* TlBr₂I (P6₃/mmc, hexagonal), point defect S_I, 1/8 substitution: HSE12s total magnetic moment per cell 1 μ_B, maximum site-projected spin moment 0.522 μ_B